{"formula": "tetragonal La5Se4S(110) slab", "sg": "I4/mmm", "case": "12.0 Å film", "xc": "HSE06", "work function [eV]": 2.3}
{"formula": "orthorhombic Mo2InGaO8", "sg": "Imm2", "xc": "MACE-MPA-0 (machine-learned potential)", "aggregate shear-wave velocity V_S [km s⁻¹]": 3.433, "Debye temperature derived from elastic moduli [K]": 502.3}
{"formula": "orthorhombic Hg8STe7", "sg": "Fmm2", "xc": "r²SCAN0", "calculated maximum gap around the Fermi energy [eV]": 0.536, "calculated highest occupied to lowest unoccupied eigenvalue gap [eV]": 0.536}
{"formula": "orthorhombic CsRb4Br5", "sg": "Immm", "xc": "PET-MAD-S 1.6 (machine-learned potential)", "min. optical phonon freq. at Γ (imag. as negative) [1/cm]": 28.59}
{"formula": "tetragonal Fe5GaAl4(110) slab", "sg": "P4/mmm", "case": "4.0 Å film", "xc": "PBEsol", "γ_surf [J/m2]": 1.9}
{"formula": "FeSi", "case": "film with its surfaces parallel to the (110) planes, about 14 Å thick, with Os for the outermost Fe", "xc": "TASK", "DOS near E_F (about ±0.2 eV) [states/eV per atom]": 0.291}
{"formula": "triclinic Ba9In4N", "sg": "P-1", "case": "neutral Ba on the In site (Ba(In)), 28-atom cell, from the pure elements", "xc": "r²SCAN", "ΔE_f [eV]": 1.3}
{"formula": "orthorhombic Co2RuPdCu3", "sg": "Fmm2", "xc": "r²SCAN", "magnetic moment per atom [μB/atom]": 0.6}
{"formula": "epsilon-InSe", "sg": "P-6m2", "case": "Sn replacing Se (Sn(Se)) (site 1 of 2), 1 in 16", "xc": "MACE-MPA-0 (machine-learned potential)", "remark": "doubtful: it includes the strain energy of another functional's geometry", "substitution energy [eV]": 2.0}
{"formula": "tetragonal La2Ni2Sn(100) slab", "sg": "P4/mbm", "case": "7.5 Å film", "xc": "PET-OMat-S (machine-learned potential)", "γ_surf [J/m2]": 0.9}
{"formula": "monoclinic Hf2WTiTe8", "sg": "C2/m", "xc": "r²SCAN+rVV10", "density [g/cc]": 7.868, "mean nearest-neighbor separation [angstrom]": 2.788, "a [angstrom]": 13.54, "b [angstrom]": 7.623, "lattice parameter c [angstrom]": 6.581, "∠(a, c) of the conventional cell [°]": 90.23}
{"formula": "monoclinic Ga2AlP3", "sg": "Cm", "case": "neutral P vacancy (V(P)) (site 4 of 6), 36-atom cell, from the pure elements", "xc": "MACE-MPA-0 (machine-learned potential)", "ΔE_f [eV]": 2.9}
{"formula": "triclinic In7GaP3As5", "sg": "P1", "case": "neutral As vacancy (V(As)) (site 3 of 5), 32-atom cell, from the pure elements", "xc": "PET-OMat-S (machine-learned potential)", "ΔE_f [eV]": 2.2}
{"formula": "tetragonal MnPd2Ga", "sg": "P4/mmm", "xc": "HSEsol", "DOS near E_F (about ±0.4 eV) [states/eV per atom]": 0.344, "spin polarization near the Fermi level [%]": -15.42, "largest on-site spin moment [μ_B]": 4.424}
{"formula": "monoclinic NaPS3", "sg": "P21/m", "case": "Cl replacing S (Cl(S)) (site 1 of 5), 1 in 24", "xc": "r²SCAN0", "calculated maximum gap around the Fermi energy [eV]": 2.607, "calculated highest occupied to lowest unoccupied eigenvalue gap [eV]": 2.607, "net spin magnetisation per cell [μ_B]": 1, "largest on-site spin moment [μ_B]": 0.231}
{"formula": "K8Na3Tl13", "sg": "R-3m", "case": "neutral Na-on-Tl antisite (next to 4 K, 2 Na and 6 Tl), 24-atom cell, from the pure elements", "xc": "PET-OMAD-S (machine-learned potential)", "ΔE_f [eV]": 0.3}
{"formula": "orthorhombic AgCu9(110) slab", "sg": "Pmmm", "case": "6.3 Å film", "xc": "r²SCAN", "γ_surf [J/m2]": 1.4}
{"formula": "tetragonal Pd15AgSn4", "sg": "P4/mmm", "case": "neutral Pd vacancy (V(Pd)) (site 4 of 6), 40-atom cell", "xc": "PBEsol", "DOS near E_F (about ±0.4 eV) [states/eV per atom]": 0.650}
{"formula": "orthorhombic Y4PtAu3", "sg": "Pmm2", "case": "Cu replacing Au (Cu(Au)) (site 1 of 3), 1 in 12", "xc": "r²SCAN+SOC", "DOS near E_F (about ±0.4 eV) [states/eV per atom]": 0.616}
{"formula": "cubic CrSbSe(001) slab", "sg": "P213", "case": "9.4 Å film", "xc": "HSE06", "valence band maximum below the vacuum level [eV]": 5.2}
{"formula": "tetragonal YSc3Cu4", "sg": "P4/mmm", "case": "Ti replacing Sc (Ti(Sc)) (site 1 of 3), 1 in 12", "xc": "PBEsol", "DOS near E_F (about ±0.4 eV) [states/eV per atom]": 0.875}
{"formula": "Nb13Rh3", "sg": "Amm2", "case": "neutral Nb vacancy (site 7 of 7), 32-atom cell", "xc": "r²SCAN+D3(BJ)-ATM", "DOS near E_F (about ±0.4 eV) [states/eV per atom]": 0.860}
{"formula": "In2Ga3P2Sb3", "sg": "Cm", "case": "Sn substituting for In (next to 2 P and 2 Sb), 1 in 6", "xc": "r²SCAN", "remark": "doubtful", "substitution energy [eV]": 1.0}
{"formula": "monoclinic Cu2SnTe3", "sg": "Cm", "case": "Se replacing Te (Se(Te)) (next to 3 Cu and 1 Sn), 1 in 15", "xc": "r²SCAN", "a [angstrom]": 7.452, "b [angstrom]": 12.93, "lattice parameter c [angstrom]": 4.343, "avg. dopant–NN distance (4 neighbors) [angstrom]": 2.473, "ΔV/V (per-atom volumes) [%]": -1.313}